formula & space group & functional & magnetization M [Bohr magnetons per atom] \\
\hline
K$_2$Na$_2$B$_3$N$_3$ & P321, trigonal & r2SCAN & 0.00 \\
SbAs$_3$S$_6$ & Pc, monoclinic & r2SCAN+rVV10 & 0.00 \\
Li$_2$Ge$_3$ON$_4$ & Cm, monoclinic & r2SCAN+rVV10 & 0.00 \\
GaF2 & Pc & r2SCAN+D4 & 0.00 \\
Ti2ReB6 & P-6m2 & r2SCAN & 0.00 \\
Cs$_3$Sb$_2$I$_3$Br$_6$ & P3m1, trigonal & r2SCAN+rVV10 & 0.00 \\
Zr$_3$FeAl$_3$Ge$_2$ & P$\bar{6}$2m, hexagonal & r2SCAN & 0.00 \\
hexagonal La$_2$O$_3$ & - & r2SCAN & 0.00 \\
PaSe & P-6m2 & r2SCAN & 0.00 \\
Na3BO3 & Cmc21 & PBEsol & 0.00 \\
SrMgH4 & Cmc21 & HSE06 & 0.00 \\
LiAu$_3$ & I4/mmm, tetragonal & PBEsol & 0.00 \\
Li$_6$GeSi & P2$_1$/m, monoclinic & r2SCAN+rVV10 & 0.00 \\
TaPdSi & Pnma, orthorhombic & r2SCAN & 0.00 \\
Tc$_2$RuSi$_2$ & I4/mmm, tetragonal & r2SCAN & 0.00 \\
NbSe$_2$Br$_2$ & P$\bar{1}$, triclinic & r2SCAN+rVV10 & 0.00 \\